BaIn (Cmcm), (010) surface, 18.7 Å film
functional: DFT (r2SCAN)
average nearest-neighbor distance: 3.395 angstrom
distance between the top and bottom atomic planes of the slab: 17.24 angstrom
minimum nearest-neighbour distance: 3.193 angstrom

hexagonal Gd2O3 (P-3m1), (0001) surface, 11.7 Å film
functional: DFT (PBEsol)
IP: 5.85 eV

tetragonal CrPt5 (P4/mmm)
functional: r²SCAN+rVV10
density of states N(E) averaged over approximately E_F ± 0.2 eV: 1.174 states/eV per atom
spin polarisation near the Fermi level: 34.83 %
largest local spin magnetic moment μ_spin: 2.929 Bohr magnetons

WC-type ZrSe (P-6m2), neutral interstitial oxygen atom (O(i)), 54-atom cell, Se-rich
functional: MACE-MPA-0 (machine-learned potential)
defect formation energy: -3.05 eV

rhombohedral V3FeGaSe8 (R3m), neutral selenium-site vacancy (v(Se)) (next to 1 Fe, 1 Ga and 2 V), 26-atom cell, from the pure elements
functional: DFT (r2SCAN)
defect formation energy: 1.80 eV

orthorhombic Sr5MgZn2 (Fmmm), lanthanum on the strontium site (LaSr) (9-fold site), 1 in 20
functional: BEEF-vdW
density of states N(E) averaged over approximately E_F ± 0.4 eV: 1.141 states/eV per atom

CuPN2 (I-42d)
functional: DD-r²SCANH
calculated largest energy gap near the Fermi level: 3.607 eV
calculated HOMO-LUMO energy gap ΔE_HL: 3.607 eV

C15 TiCo2 (Fd-3m), platinum on the cobalt site (PtCo), 1 in 16
functional: DFT (PBEsol)
density of states N(E) averaged over approximately E_F ± 0.4 eV: 1.403 states/eV per atom

tetragonal Ta3B2 (P4/mbm), (101) face, 4.3 Å film
functional: HSE12s
calculated E_g: 0.00 eV

tetragonal Ni4PdAlGa2 (P4/mmm)
functional: vdW-DF3-opt2
calculated E_g: 0.00 eV

tetragonal Pd9Au2Ag (P4/mmm), indium on the gold site (InAu), 12.5% In
functional: DFT (r2SCAN)
lattice parameter a: 3.964 angstrom
cell length c: 11.86 angstrom
mean dopant-site bond length (CN = 12): 2.801 angstrom
change in average atomic volume: 0.159 %

Hf2TiS5Se, neutral Se-on-S antisite (site 2 of 5) in a sheet, 27-atom cell
functional: DFT (r2SCAN)
IP: 6.26 eV

Sn6SiGe7 (R3m)
functional: DFT (PBEsol)
B_0: 54 GPa

PdNb2TeSe5 (Cm)
functional: PET-OMat-S (machine-learned potential)
remark: doubtful: it includes the strain energy of another functional's geometry
energy of mixing ΔE_mix (reference states: PdNb2Se6 and PdNb2Te6, both in space group C2/m): -4.031 meV/atom

monoclinic KRbSnI6 (Pc)
functional: DFT (r2SCAN)
ρ_calc: 4.243 g/cm3
average nearest-neighbor distance: 3.059 angstrom
lattice parameter a: 8.126 angstrom
lattice constant b: 8.356 angstrom
cell length c: 14.09 angstrom
interaxial angle β in the conventional cell: 124.7 °

cubic Rb2OsF6 (Fm-3m), (110) face, 12.2 Å film
functional: hybrid DFT (HSE06)
largest local spin magnetic moment μ_spin: 1.237 Bohr magnetons

tetragonal Y2IrSi2 (P4/mbm), (100) face, 12.9 Å film
functional: HISS+SOC
density of states N(E) averaged over approximately E_F ± 0.2 eV: 0.420 states/eV per atom

monoclinic Ca2PtLi (Cm)
functional: DFT (r2SCAN)
lattice parameter a: 7.367 angstrom
lattice constant b: 4.249 angstrom
cell length c: 7.478 angstrom
ρ_calc: 4.241 g/cm3
average nearest-neighbor distance: 2.760 angstrom
mean Ca–neighbor distance (6 nearest neighbors): 3.068 angstrom

tetragonal Zr3SiO8 (I-42m), neutral zirconium-site vacancy (VZr) (4-fold site), 24-atom cell, from the pure elements
functional: optB86b-vdW
remark: doubtful: it includes the strain energy of another functional's geometry
defect formation energy: 16.52 eV

orthorhombic K4Ag3AuC8 (Fmmm)
functional: r²SCAN+D3(BJ)
remark: doubtful: it includes the strain energy of another functional's geometry
energy of mixing ΔE_mix (reference states: KAgC2 and KAuC2, both in space group P42/mmc): -0.565 meV/atom

tetragonal Ti4MoN4 (I4/m), (101) face, 10.7 Å film
functional: r²SCAN+SOC
remark: doubtful: it includes the strain energy of another functional's geometry
γ_surf: 2.68 J/m^2

hexagonal Ta4V3 (P6/mmm), neutral tantalum-site vacancy (v(Ta)) (14-fold site), 28-atom cell
functional: HSEsol
density of states N(E) averaged over approximately E_F ± 0.4 eV: 0.750 states/eV per atom

TiNbMoCo (F-43m)
functional: DFT (r2SCAN)
lattice parameter a: 6.213 angstrom

trigonal ordered Sn0.25Si0.75O2 (P3m1)
functional: rigid-ion Morse (force field)
Γ-point frequency of the computational cell's topmost phonon branch: 1134 cm-1

tetragonal Hf2ZrNi (P4/mmm), palladium on the nickel site (PdNi), 1 in 8
functional: DFT (PBEsol)
density of states N(E) averaged over approximately E_F ± 0.4 eV: 0.894 states/eV per atom

Mg4La2NdAg4 (Immm)
functional: DFT (PBEsol)
magnetic moment: 0.35 μ_B/atom

orthorhombic V2FeGa (Ama2)
functional: PET-OMat-S (machine-learned potential)
minimum optical phonon frequency ω_min at the Γ point (imaginary modes negative): 122.2 cm-1

orthorhombic ordered In0.2Ga0.8P0.8As0.2 (Imm2), tin on the gallium site (SnGa) (site 3 of 4), 1 in 12
functional: TASK
calculated largest energy gap near the Fermi level: 1.696 eV
calculated HOMO-LUMO energy gap ΔE_HL: 0.000 eV

In3Ga2ScN6 (Pmm2)
functional: DFT (PBEsol)
E_form: -0.47 eV/atom

Zr2N2Se (P63/mmc), (10-11) surface, 6.1 Å film
functional: hybrid DFT (HSE06)
IP: 6.42 eV

tetragonal ordered In0.8Al0.2P (I-4m2)
functional: PET-OMAD-S (machine-learned potential)
minimum optical phonon frequency ω_min at the Γ point (imaginary modes negative): 54.16 cm-1

monoclinic Ti6As2O (C2/m)
functional: DFT (r2SCAN)
mean As–neighbor distance (8 nearest neighbors): 2.599 angstrom